| Formula | Symmetry | Method | ω_p [eV] | v_F,rms [×10⁵ m/s] | ρ_0 × λ [×10⁻¹⁶ Ω m²] | ħω_p,min [eV] | Maximum Drude plasma frequency [eV] | ρλ product along the best axis [×10⁻¹⁶ Ω m²] |
|---|---|---|---|---|---|---|---|---|
| BaMg4Si3 | P4/mmm | DFT-r2SCAN | 1.28 | 3.77 | 120 | 1.03 | 1.39 | 111 |
| Mg7Ag2Au2 | Imm2 | DFT-r2SCAN | 5.83 | 8.90 | 13.8 | 5.25 | 6.66 | 11.6 |
| BaMg3Ag | P21/m | DFT-r2SCAN | 3.55 | 5.29 | 22.3 | 3.47 | 3.64 | 21.6 |
| CsTcBr6 | C2/m | r2SCAN+rVV10 | 1.14 | 1.75 | 75.4 | 0.52 | 1.62 | 39.5 |